| Compound | Case | Theory | Remark | Result |
|---|---|---|---|---|
| bare rutile TiO2(110) | ordered monolayer of the alcohol C18H38O (R-OH → RO* + H*, R = octadecyl, H* on a surface anion), 2.61 molecules per nm², 1 per cell | optB88-vdW on rev-vdW-DF2 geometries | this kind of calculation missed its lab check; sensitive to the slab's thickness; such changes were mostly too negative | change in work function on coating (the step in the vacuum level, with no band bending) -1.30 eV |
| bare GaN(10-10) | ordered monolayer of the thiol C2H6S (R-SH → RS* + H*, R = ethyl, H* on a surface anion), 4.06 molecules per nm², 2 per cell | r2SCAN+rVV10 on rev-vdW-DF2 geometries | this kind of calculation missed its lab check; such changes were mostly too negative | change in work function on coating (the step in the vacuum level, with no band bending) -0.85 eV |
| bare (001) surface of the monoclinic polymorph of HfO2 | ordered monolayer of the sulfonic acid C10H5F17O3S (R-SO3H → RSO3* + H*, R = 1H,1H,2H,2H-perfluorodecyl, H* on a surface anion), molecular coverage 3.79 nm⁻², 1 per periodic cell | rev-vdW-DF2 | this kind of calculation missed its lab check; such changes were mostly too negative; the surface may rebuild to a lower form | change in work function on coating (the step in the vacuum level, with no band bending) 0.26 eV |
| clean NiAl(110) surface | ordered monolayer of the thiol C12H23F3S (R-SH → RS* + ½ H2, R = 12,12,12-trifluorododecyl), molecular coverage 2.89 nm⁻², 1 per periodic cell | optB88-vdW on rev-vdW-DF2 geometries | this kind of calculation missed its lab check; such changes were mostly too negative; noisy by about 0.05 eV | change in work function on coating -0.19 eV |
| bare RuAl(110) | ordered monolayer of the carboxylic acid C12H22O2 (R-COOH → RCOO* + ½ H2, R = undec-10-enyl), 5.32 molecules per nm², 2 per cell | rev-vdW-DF2 | this kind of calculation missed its lab check; r2SCAN+rVV10's magnetism here may be an artefact; such changes were mostly too negative | change in work function on coating -1.20 eV |
| bare Ir(111) surface | ordered monolayer of the carboxylic acid C13H26O2 (R-COOH → RCOO* + ½ H2, R = dodecyl), molecular coverage 5.24 nm⁻², 1 per periodic cell | BEEF-vdW on rev-vdW-DF2 geometries | this kind of calculation missed its lab check; such changes were mostly too negative | change in work function on coating -2.18 eV |
| bare Ta(110) surface | ordered monolayer of the sulfonic acid C18H38O3S (R-SO3H → RSO3* + ½ H2, R = octadecyl), molecular coverage 3.72 nm⁻², 2 per periodic cell | r2SCAN+rVV10 on rev-vdW-DF2 geometries | this kind of calculation missed its lab check; such changes were mostly too negative | change in work function on coating -2.94 eV |
| bare Ni(111) surface | ordered monolayer of the sulfonic acid C12H26O3S (R-SO3H → RSO3* + ½ H2, R = dodecyl), molecular coverage 4.81 nm⁻², 1 per periodic cell | BEEF-vdW on rev-vdW-DF2 geometries | this kind of calculation missed its lab check; such changes were mostly too negative | change in work function on coating -0.30 eV |
| clean ZrN(100) surface | ordered monolayer of the amine C8H19N (R-NH2 → RNH2*, R = octyl), molecular coverage 4.77 nm⁻², 1 per periodic cell | r2SCAN+rVV10 on rev-vdW-DF2 geometries | this kind of calculation missed its lab check; such changes were mostly too negative | change in work function on coating -1.37 eV |
| H–Ge(111) (one H on each surface Ge) | ordered monolayer of the alkene C12H7F17 (Ge-H* + R-CH=CH2 → Ge-CH2CH2R*, R = 1H,1H,2H,2H-perfluorodecyl), molecular coverage 2.89 nm⁻², 2 per periodic cell | rev-vdW-DF2 | this kind of calculation missed its lab check; such changes were mostly too negative | change in work function on coating (the step in the vacuum level, with no band bending) 0.58 eV |
| bare Al(111) | ordered monolayer of the carboxylic acid C12H24O3 (R-COOH → RCOO* + ½ H2, R = 11-hydroxyundecyl), 4.84 molecules per nm², 1 per cell | optB88-vdW on rev-vdW-DF2 geometries | this kind of calculation missed its lab check; such changes were mostly too negative; noisy by about 0.05 eV; a thicker slab binds a little more weakly; its size may be too small, as electrons may leak into the layer | change in work function on coating -2.40 eV |
| clean AlN(10-10) surface | ordered monolayer of the phosphonic acid C6H7O3P (R-PO(OH)2 → RPO3H* + H*, R = phenyl, H* on a surface anion), molecular coverage 4.32 nm⁻², 2 per periodic cell | optB88-vdW on rev-vdW-DF2 geometries | this kind of calculation missed its lab check; such changes were mostly too negative; protons moved, so the layer isn't quite the equation's product; the molecules pull a cation off the surface, and may etch it | change in work function on coating (the step in the vacuum level, with no band bending) -0.31 eV |
| pristine (10-10) surface of wurtzite ZnO | ordered monolayer of the sulfonic acid C18H38O3S (R-SO3H → RSO3* + H*, R = octadecyl, H* on a surface anion), molecular coverage 3.98 nm⁻², 2 per periodic cell | optB88-vdW on rev-vdW-DF2 geometries | this kind of calculation missed its lab check; such changes were mostly too negative | change in work function on coating (the step in the vacuum level, with no band bending) -0.12 eV |
| bare θ-TaN(0001), ending in Ta | ordered monolayer of the phosphonic acid C6H7O3P (R-PO(OH)2 → RPO3H* + ½ H2, R = phenyl), molecular coverage 3.36 nm⁻², 1 per periodic cell | BEEF-vdW on rev-vdW-DF2 geometries | this kind of calculation missed its lab check; such changes were mostly too negative; a packing that reacted further is lower, so the layer may not last | change in work function on coating -3.03 eV |
| bare rutile GeO2(110) | ordered monolayer of the alcohol C12H26O (R-OH → RO* + H*, R = dodecyl, H* on a surface anion), 2.8 molecules per nm², 1 per cell | optB88-vdW on rev-vdW-DF2 geometries | this kind of calculation missed its lab check; sensitive to the slab's thickness; such changes were mostly too negative | change in work function on coating (the step in the vacuum level, with no band bending) -1.59 eV |
| bare CoSi2(111), ending in a Si-Co-Si trilayer | ordered monolayer of the carboxylic acid C19H38O2 (R-COOH → RCOO* + ½ H2, R = octadecyl), 3.28 molecules per nm², 2 per cell | r2SCAN+rVV10 on rev-vdW-DF2 geometries | this kind of calculation missed its lab check; such changes were mostly too negative | change in work function on coating -2.45 eV |